Crystal  Case  Functional  Remark  Minimum O–Hf bond length [angstrom]  Maximum O–Hf bond length [angstrom]
clean monoclinic HfO2(001) slab  surface O atom (bonded to 4 Hf; 2.8 Å below the adsorbate-free surface's top heavy atom) beside reacted acetic acid (split into C2H3O (on Hf and O) and OH (on Hf)), coverage 0.95 per nm²  r2SCAN+rVV10  the surface is metastable, as it has a lower form; other products may be lower  2.08  2.46